reaction Mo(C6H6)2(g) + 3 (CH3)2NNH2(g) → Mo(s) + 3 CH3NCH2(g) + 9/2 C2H4(g) + 3 HCN(g) / rev-vdW-DF2 (remark: this method missed its lab check, putting depositions too far uphill) / electronic energy of reaction: 5.15 eV / reaction Gibbs energy at 200 °C with all gaseous species at partial pressures of 1 bar: -1.13 eV / reaction Gibbs energy at 300 °C with all gaseous species at partial pressures of 1 bar: -2.29 eV / reaction Gibbs energy at 400 °C with all gaseous species at partial pressures of 1 bar: -3.44 eV
the reaction Ru(Me-amd)2(CO)2(g) + 4 (CH3)2NNH2(g) → Ru(s) + 4 CH3NCH2(g) + 8 HCN(g) + 2 CO(g) + 11 H2(g), Me-amd: N,N'-dimethylacetamidinate / optB88-vdW//rev-vdW-DF2 (remark: this method missed its lab check, putting depositions too far uphill) / electronic energy of reaction: 16.04 eV / reaction Gibbs energy at 200 °C with all gaseous species at partial pressures of 1 bar: -0.79 eV / reaction Gibbs energy at 300 °C with all gaseous species at partial pressures of 1 bar: -3.61 eV / reaction Gibbs energy at 400 °C with all gaseous species at partial pressures of 1 bar: -6.46 eV
reaction Rh(EtCp)(CO)2(g) + 5/4 O2(g) → Rh(s) + cyclo[C(CHCH3)CHCHCHCH](g) + 2 CO2(g) + 1/2 H2O(g) / RPBE//rev-vdW-DF2 (remark: this method missed its lab check, putting depositions too far uphill) / electronic energy of reaction: -4.90 eV / reaction Gibbs energy at 200 °C with all gaseous species at partial pressures of 1 bar: -5.65 eV / reaction Gibbs energy at 300 °C with all gaseous species at partial pressures of 1 bar: -5.81 eV / reaction Gibbs energy at 400 °C with all gaseous species at partial pressures of 1 bar: -5.96 eV